Simulation summary

| compound | system | theory | remark | result |
|---|---|---|---|---|
| In interstitial near the amorphous Al2O3/amorphous InGaZn4O7 interface | 4.5 Å into the amorphous Al2O3 from interface 2, bonded to 6 O at charge +3, bonded to 1 Al + 1 O at charge +1 | HISS | one site in one model; a metastable level in HSE06; the same calculation in HSE06 missed its lab check | E(+2/+1) − EV, with EV of amorphous InGaZn4O7 3.18 eV |
| O-site N near the a-HfO2/a-InGaZn4O7 interface | 0.5 angstroms inside the InGaZn4O7 (amorphous) from interface 1 | HSE06 | one site in one model; a metastable level; the defect moves or rebonds away from this site; this method missed its lab check | E(+4/+3) − EV, with EV of amorphous InGaZn4O7 1.25 eV |